{"formula": "bare (0001) surface of α-Al2O3", "case": "ordered monolayer of the carboxylic acid C7HF5O2 (R-COOH → RCOO* + H*, R = pentafluorophenyl, H* on a surface anion), grafting density 3.41 molecules/nm², 2 per simulation cell", "xc": "r2SCAN+rVV10 on rev-vdW-DF2 geometries", "remark": "not checked against measurements", "per-molecule reaction energy ΔEr (from the uncoated surface and gaseous reactant, ΔEr < 0 favorable) [eV]": -2.93}
{"formula": "aminated monoclinic HfO2(001), with 3.8 bridging NH2 and 3.8 bridging OH per nm²", "case": "surface Hf atom (bonded to 6 O and N, and to F of the adsorbate; 1.5 Å below the adsorbate-free surface's top heavy atom) beside intact adsorbed BF3, coverage 0.95 per nm²", "xc": "r2SCAN+rVV10", "remark": "the surface is metastable, as it has a lower form", "smallest bond length d(Hf–O) [Å]": 2.04, "maximum Hf–O bond length [Å]": 2.30, "bonded Hf–N distance [Å]": 2.31, "distance from surface Hf to the bonded F atom of the adsorbate [Å]": 2.46}
{"formula": "alpha-quartz SiO2", "sg": "P3221", "case": "Ga on Si's site next to interstitial Li, charge -1, spin 1/2, about C1 symmetry, nucleus: O with 1 Si at 1.57 Å and 1 Ga at 1.88 Å, 1.88 Å from the atom with the most spin", "xc": "HSE", "remark": "this charge is never the stable one; the sign means little, as η is near 1", "¹⁷O NQCC [MHz]": -3.11, "nuclear quadrupole coupling asymmetry η": 0.92}
{"formula": "In3AlAs4", "sg": "P-43m", "case": "Pd on In's site, an ordered alloy", "xc": "HSE", "remark": "a charge may not be stable", "highest stable charge state [e]": 1}
{"formula": "GaN(10-10), with one F on each top Ga and one H on each top N", "case": "Cl atom (in Cl2MoO2; bonded to Mo; one of 2 alike) of reacted MoO2Cl2 (turned into Cl2FMoO2 (with F from the slab, on F and Ga)), coverage 1.01 per nm²", "xc": "HSE06 ΔSCF on r2SCAN+rVV10 geometries", "remark": "not checked against measurements; other products may be lower", "Cl 2p3/2 XPS chemical shift referenced to the Cl atom bonded to Mo in the free MoO2Cl2 molecule [eV]": -1.95}
{"formula": "amorphous InGaZnO_x (In/Ga/Zn molar ratio 3/1/1)", "case": "O atom (bonded to 4 In; 3.61 Å from the defect) at an O vacancy (charge 0; the missing O was bonded to 2 In and 2 Zn; nearest metals In at 1.6 Å, In at 1.8 Å, Zn at 2.3 Å, Zn at 2.5 Å and Zn at 3.2 Å)", "xc": "LAK on r2SCAN geometries", "remark": "such values missed their lab check; a learned potential made the glass; includes a lasting rearrangement of the glass", "¹⁷O NMR quadrupolar coupling parameter C_Q [MHz]": -3.10}
{"formula": "clean Ta(110)", "case": "ordered monolayer of the sulfonic acid C8H18O3S (R-SO3H → RSO3* + ½ H2, R = octyl), grafting density 3.72 molecules/nm², 2 per simulation cell", "xc": "BEEF-vdW on rev-vdW-DF2 geometries", "remark": "this kind of calculation missed its lab check; such changes were mostly too negative; its size may be too small, as electrons may leak into the layer", "work-function modification Δϕ due to the coating [eV]": -3.14}
{"formula": "bare Ru(0001)", "case": "band of the skeletal bend at CH bonded to two C and Ru (mixed with the skeletal bend at Ru bonded to five C and three Ru; bend of CH bonded to two C and Ru; the highest in wavenumber of 3 such; 2 modes per cell) at the reacting site after the step RuCp2 → Ru(C5H5)* + C5H5*, 1.0 nm² cell", "xc": "r2SCAN+rVV10", "remark": "the product may have lower forms", "relative contribution of the named vibration to the band [%]": 53}